DFT results

[ωB97M-V/SMD//B3LYP-D4 with no outer waters] aqueous [TiOF(OH)3]²⁻, distorted square pyramidal, singlet: Wiberg bond order from Ti to F = 0.51, Wiberg bond order from Ti to oxo = 1.62, lowest Wiberg bond order from Ti to hydroxide = 0.59, highest Wiberg bond order from Ti to hydroxide = 0.61
[ωB97M-V/SMD//B3LYP-D4 with no outer waters] [TiOF₄]2- in aqueous media, spin singlet, distorted square-pyramidal coordination: Wiberg bond order from Ti to F = 0.54, Wiberg bond order from Ti to oxo = 1.71